Simulation summary

amorphous HfO$_{2}$ with 6.7 OH/nm², tetrakis(dimethylamido)hafnium adsorbed on a full inhibitor layer of 1-hexyne (bound by BuCCH + OH* → C6H9* + H2O; 5.0 per nm²), A = 1.19 nm² per cell
functional: r²SCAN+rVV10
remark: one patch of a glass that a learned potential made
closest approach of the molecule's Hf to any inhibitor H atom: 3.28 Å
elevation of the precursor's Hf above the highest non-hydrogen atom of the undisturbed layer: 0.9 Å
net molecular charge in the adsorbed state (Bader partitioning): 0.03 e

clean (100)-oriented TiN surface, reaction Mo(CO)6 → Mo(CO)5* + CO* at a full inhibitor layer of benzotriazole (bound by benzotriazole → C6H4N3* + ½ H2; 5.0 per nm²), A = 1.78 nm² per cell
functional: optB88-vdW//r²SCAN+rVV10
remark: not checked against measurements; from a constrained structure, not a true saddle
transition-state energy relative to the separated reactants: 7.28 eV
activation barrier from the adsorbed state: 7.78 eV
inhibitor-induced shift in transition-state energy (inhibited minus uninhibited surface, each at its best site): 8.09 eV

W (110), bare, reaction Ru(tmm)(CO)3 → C7H5O3Ru* + H* (by C-H scission; Ru(tmm)(CO)3 = tricarbonyl(trimethylenemethane)ruthenium) at a full inhibitor layer of butanethiol (bound by BuSH → C4H9S* + ½ H2; 6.1 per nm²), A = 1.48 nm² per cell
functional: rev-vdW-DF2//r²SCAN+rVV10
remark: not checked against measurements; a structure isn't fully relaxed; from a constrained structure, not a true saddle
transition-state energy relative to the separated reactants: 4.70 eV
activation barrier from the adsorbed state: 4.96 eV
inhibitor-induced shift in transition-state energy (inhibited minus uninhibited surface, each at its best site): 9.70 eV